Computed values

LAK run on orthorhombic Al2 Hf1 In2 V2 [Imm2] (remark: doubtful: it includes the strain energy of another functional's geometry) finished: energy of mixing ΔE_mix (reference states: HfV₂In₄ and HfV₂Al₄, both in space group I4/mmm) = 52.46 meV/atom